First-principles data

We ran DFT-PBE on cubic GaInPtLi (space group F-43m) (in the unit cell of LiPtAgGa) and found that its lowest optical-branch frequency at the BZ center (negative for an imaginary mode) is 131.1 1/cm.
We ran MACE-MPA-0 (machine-learned potential) on monoclinic ZnSnO2 (space group C2/m) and found that its lowest optical-branch frequency at the BZ center (negative for an imaginary mode) is -197.5 1/cm.